- CaCrCoP2 (I-4m2): r2SCAN magnitude of the Cr quadrupole coupling constant 6.79 MHz, frequency of the uppermost Cr NQR line 3.40 MHz, principal component of the electric field gradient at the cobalt site -0.69 ×10²¹ V/m², EFG asymmetry parameter η at the Co site 0.00, magnitude of the Co quadrupole coupling constant 7.05 MHz, frequency of the uppermost Co NQR line 1.51 MHz
- ScVRu (Cmcm): r2SCAN magnitude of the V quadrupole coupling constant 1.55 MHz, frequency of the uppermost V NQR line 0.331 MHz, principal component of the electric field gradient at the ruthenium site -2.46 ×10²¹ V/m², EFG asymmetry parameter η at the Ru site 0.32, magnitude of the Ru quadrupole coupling constant 27.3 MHz, frequency of the uppermost Ru NQR line 8.03 MHz
- Ba3Sn4P6 (P2_1/m): r2SCAN+rVV10 density 4.76 g cm⁻³
- K(NH3)2S (C2/c): r2SCAN+rVV10 interband ε_2 at 0.5 eV 0.01, interband ε_2 at 0.75 eV 0.00, interband ε_2 at 1 eV 0.00, interband ε_2 at 1.25 eV 0.00, interband ε_2 at 1.5 eV 0.00, interband ε_2 at 2 eV 0.00